Q: What does LDA give for Ag$_{7}$Li (Fm$\bar{3}$m) (+4.5% shear strain between [001] and [110])?
A: The mean distance to the nearest neighbour is 2.770 Å, the shortest distance from Ag to its first shell of neighbours is 2.770 Å and the longest distance from Ag to its first shell of neighbours is 2.860 Å.

Q: What does GGA-PBEsol give for Al$_{2}$LaLuO$_{6}$ (I$\bar{4}$2m) (+1% biaxial strain in the (001) plane)?
A: The strain normal to the (001) plane is -0.701 %.

Task: estimate the PBE+D3(BJ) result for GeN$_{2}$OSi (Cm) (-1.5% biaxial strain in the (001) plane).
Answer: energy relative to the unstrained cell 5.125 meV/atom and mean in-plane stress, positive in tension -4.021 GPa

Task: estimate the HSE06@PBE result for SeTe$_{3}$W$_{2}$ (P3m1).
Answer: calculated band gap 1.16 eV